Computed values

| Formula | System | Functional | Remark | Transition level above valence band of amorphous ZrO2 (+5/+1) [eV] |
|---|---|---|---|---|
| V_O–N complex near the a-ZrO₂/a-Al₂O₃ interface | 0.1 angstroms inside the Al₂O₃ (amorphous) from interface 1 | DFT (r2SCAN) | one site in one model; the defect moves or rebonds away from this site; an unsure charge correction; its depth differs with its charge; the same calculation in HSE06 missed its lab check | 0.90 |